AuKC<sub>2</sub> (P4/mmm) was studied in DFT-r2SCAN, where its formation energy per atom equals 0.06 eV/atom.
NiTe<sub>2</sub> (Pa-3) was studied in PET-OMat-S (machine-learned potential), where its formation energy per atom equals -0.19 eV/atom. In experiments on NiTe2 (P-3m1), the formation enthalpy is -21 kcal/mol (298 K).
Within r²SCAN+rVV10, Ir<sub>2</sub>CaBP (I4mm) is found to have a formation energy per atom of -0.78 eV/atom.
Within SevenNet-0 (machine-learned potential), ordered Mg<sub>0.75</sub>Hg<sub>0.25</sub>O (Pmmm) is found to have a formation energy per atom of -2.00 eV/atom.
Within AM05, Li3VO4 (I-42m) is found to have a formation energy per atom of -2.48 eV/atom.
SnAgIrHf (I-4m2) was studied in DFT-PBEsol, where its formation energy per atom equals -0.37 eV/atom.
GaZrSe (P4/nmm) was studied in SCAN+rVV10, where its formation energy per atom equals -1.09 eV/atom.
Within DFT-PBEsol, YLi<sub>2</sub>NaP<sub>2</sub> (P-3m1) is found to have a formation energy per atom of -0.94 eV/atom.